{"compound": "Sc2ZrN", "space_group": "Immm", "system": "(105) surface", "method": "r²SCAN+rVV10", "WF [eV]": 3.01}
{"compound": "YBiO₃", "space_group": "R3c", "method": "derived from HSE06, and from the study of self-trapping (r²SCAN, with the carrier's self-interaction removed), with any spin-orbit correction", "calculated bandgap with any SOC correction, minus the depth of the electron polaron level [eV]": 1.42}